At the PBEsol level, neutral lithium in an interstitial position in hexagonal AlScY2O6 in P-6m2, #187 (30-atom cell) shows a maximum atomic displacement in the host lattice of 0.204 Å.